DFT results

Al1 Au2 Mg1 (space group #194), neutral point defect Mg<sub>i</sub>, supercell of 32 atoms by PBE -> largest displacement of a host atom 0.672 Å
(11-20) C3 Si5 surface (space group #160), t<sub>film</sub> = 6.4 Å by non-SCC DFTB (tight binding) -> surface energy per unit area 1.34 J/m2
Ir3Pd2Ni3Si4 (space group Pm) by r2SCAN (remark: doubtful: it includes the strain energy of another functional's geometry) -> E<sub>form</sub> -0.51 eV atom⁻¹
VMn (space group Pm-3m), (110) surface, 8.0 Å film by PBEsol (remark: doubtful: it includes the strain energy of another functional's geometry) -> surface energy per unit area 3.46 J/m2
(010) Ag2 Co1 Cu1 surface (space group #12), t<sub>film</sub> = 4.0 Å by PW91 -> DOS near E<sub>F</sub> (about ±0.2 eV) 0.848 states/eV per atom, spin polarization around the Fermi energy -59.37 %, maximum local spin moment 1.852 μ_B
(11-20) Hg1 Se2 Zn1 surface (space group #160), t<sub>film</sub> = 6.2 Å by PBEsol -> computed E<sub>g</sub>^dir 1.161 eV
Mo1 Te4 W1 (space group #187), point defect Ta<sub>Mo</sub>, -1.5% (0001) epitaxial strain, dopant fraction 1/4 by rev-vdW-DF2 -> computed largest eigenvalue gap in the neighborhood of the Fermi level 0.698 eV, computed E<sub>LUMO</sub> − E<sub>HOMO</sub> 0.000 eV
Be2MnCo (space group Fm-3m) by PBE -> DOS near E<sub>F</sub> (about ±0.4 eV) 0.436 states/eV per atom, spin polarization around the Fermi energy -31.17 %, maximum local spin moment 2.619 μ_B
CsCl-type CoSi (space group Pm-3m), (110) surface, 9.8 Å film by PBE -> mean NN distance 2.351 Å, film thickness (nucleus to nucleus) 8.062 Å, shortest interatomic distance 2.292 Å
sinoite (Si<sub>2</sub>N<sub>2</sub>O), (010) surface, t<sub>film</sub> = 11.0 Å by PBE+D3(BJ) -> E<sub>vac</sub> − E<sub>CBM</sub> 3.42 eV
beta-Sn3N4 (space group P63/m) by PBEsol -> volume 16.6 Å^3/atom
SnSi3 (space group Fmm2) by PET-MAD-S 1.6 (machine-learned potential) -> volume 24.8 Å^3/atom
Bi2 Te3 (space group #166), sheet, 2L by PBE+D3(BJ) -> E<sub>vac</sub> − E<sub>CBM</sub> 4.42 eV; vs measured: Bi2 Te3 (R-3m): electron affinity = 5.2 eV
(001) face-centered cubic Pd surface, t<sub>film</sub> = 5.9 Å by PBEsol -> surface energy per unit area 1.93 J/m2; vs measured: Pd (fcc, Fm-3m): mean surface energy = 2.1 J/m²
In1 N4 Sc3 (space group #123), ε<sub>biaxial</sub> = -2.4%, strain plane (001) by TPSS -> computed largest eigenvalue gap in the neighborhood of the Fermi level 0.288 eV, computed E<sub>LUMO</sub> − E<sub>HOMO</sub> 0.288 eV
rock-salt MgS (space group Fm-3m), (001) surface, 12.9 Å film by PBEsol -> computed VBM–CBM gap 2.70 eV
Ta3Nb2C5 (space group C2/m), neutral Nb vacancy, 30-atom cell by r2SCAN -> average outward breathing displacement of the defect's nearest neighbours 0.039 Å, largest displacement of a host atom 0.135 Å
Ca1 Cd1 Se8 Y4 (space group #216) by PBE -> electron effective mass 0.28 m0
(10-10) wurtzite CdTe surface (space group #186), t<sub>film</sub> = 8.1 Å by HSE06@PBE -> ionization energy 5.77 eV; vs measured: CdTe (F-43m): ionisation energy = 5.8 eV
Al2 N5 Sc2 Y1 (space group #12), neutral point defect Va<sub>Sc</sub>, 30-atom cell, μ<sub>i</sub> = μ<sub>i</sub>(pure element) by PET-OMat-S (machine-learned potential) -> formation energy E<sub>f</sub> 8.38 eV
As3 Ga5 P2 (space group #160) by PET-OMat-S (machine-learned potential) -> volume 22.6 Å^3/atom
(010) C4 Pd1 Pt1 Rb4 surface (space group #12), t<sub>film</sub> = 10.7 Å by r2SCAN -> ionization energy 2.13 eV
Sc2BiO4Br (space group P4/mmm), (101) surface, 10.8 Å film by PBEsol -> surface energy per unit area 0.51 J/m2
Ge1 Sn1 (space group #12), point defect Si<sub>Ge</sub>, +4.5% equibiaxial strain parallel to (010), Si doping level 10% by r2SCAN -> DOS near E<sub>F</sub> (about ±0.4 eV) 0.385 states/eV per atom